DFT results

Compound; Functional; Result
phosphorus impurity occupying silicon site 3 in plane 5, surrounded by 4 Si, at an amorphous Co0.50Si0.50 contact on silicon (sample 2); a tunnelling model on r2SCAN (VASP, relaxed); base-10 logarithm of the contact resistivity in Ω·cm² -9.50
O/Ni(1 ML)/Cu/Ni(111) system subjected to +2% strain; the mean of r2SCAN and BEEF-vdW; "O adatom adsorption energy (1/4 ML) -2.70 eV; differential adsorption energy of oxygen on going from 1/4 to 1/2 monolayer -1.66 eV; energy of adsorption of additional oxygen from 1/2 up to 1 monolayer coverage -0.089 eV; perpendicular O–substrate stretch at θ = 1/4 ML 497 cm⁻¹; E(swapped) − E(unswapped) for the top two layers under oxygen 0.39 eV per atom"
Σ5(310) copper grain boundary with phosphorus occupying interstitial position 1; PET-MAD (a learned potential); "segregation energy per defect -0.636 eV; excess volume 0.800 angstrom"
In-for-Si substitution in layer 1 of a-Ti0.50Si0.50/Si interface sample 11 (site 1, NN: 3 Ti + 3 Si); r2SCAN (our DFT code, unrelaxed); "segregation energy ΔE_seg vs. bulk -1.26 eV; ΔΦBn 0.0207 eV"
Σ9(221) grain boundary in Cu with O at interstitial site 1; PET-MAD (a learned potential); "segregation energy per defect -0.845 eV; excess volume 0.431 angstrom"
O hopping along Si³⁺-CH2(for O)-Ge(for Si⁴⁺) at a Si(001)/SiO2 interface, model A (across 1: Si-O-Si 118°); PET-MAD (a learned potential); "E_form vs. the atom in crystalline Si 1.22 eV; migration barrier 2.00 eV"
oxygen on a monolayer of Ti on Ir(111) at +4% strain; HSE06 (our DFT code, free layers: 2, k points: 12, layers: 4); "O adatom adsorption energy (1/4 ML) -7.22 eV; change in work function at a coverage of 1/4 monolayer 0.47 eV"
interfacial O hop in Si(001)/SiO2 (model B, path Si²⁺-CH2-Si⁴⁺, CH2 on the O site, across 30, θ(Si-O-Si) = 160°, strain ε = +7.0%); PET-MAD (a learned potential); "final-state energy relative to the initial state of the hop -0.692 eV; migration barrier 2.18 eV"
Σ5 twist (100) grain boundary in Cu, second form, with its roomy atom taken out, in a 2-fold cell; PET-MAD (a learned potential); "segregation energy per defect -0.268 eV; grain boundary formation energy 1.28 J/m2; excess volume 0.508 angstrom"
a (31-40) grain boundary in Ru with C in hole 1 and O in hole 2; r2SCAN; "segregation energy per defect -1.43 eV; grain boundary formation energy 0.844 J/m2; excess volume 0.577 angstrom; resistance-area product 1.091 fΩ m²"
S for Ge in plane 1 (site 7, with 3 Ti, 2 Ge and 1 Si as neighbours) at a contact of amorphous Ti0.50(Si,Ge)0.50 on Si0.5Ge0.5, wide sample 3; a tunnelling model on HSE06 with spin–orbit coupling; base-10 logarithm of the contact resistivity in Ω·cm² -8.85
O2/Zr(0001) (θO = 1/4 ML); r2SCAN (VASP); "activation energy for O2 dissociation 0.00 eV; O2 dissociative chemisorption energy -12.0 eV; work function prior to adsorption of O2 4.07 eV"
P hopping along Si²⁺-O-Si⁴⁺ at a thick Si(001)/SiO2 interface, model D (across 20: Si-O-Si 148°) at +4.0% strain; PET-MAD (a learned potential); "E_form vs. the atom in crystalline Si 2.99 eV; final-state energy relative to the initial state of the hop 0.507 eV"
Ga for Si in plane 4 (site 1, with 4 Si as neighbours) at a contact of amorphous Zr0.50Si0.50 on Si, sample 1; a tunnelling model on r2SCAN (VASP, relaxed); base-10 logarithm of the contact resistivity in Ω·cm² -9.40
a Σ5(310) grain boundary in Mo with C in hole 1 and C in hole 3 and O for its roomy atom; PET-MAD (a learned potential); "segregation energy per defect -0.439 eV; excess volume 1.96 angstrom"
a Σ5(310) grain boundary in Cu with C in hole 1 and its roomy atom taken out; PET-MAD (a learned potential); "segregation energy per defect -0.892 eV; grain boundary formation energy 0.471 J/m2; excess volume 0.427 angstrom"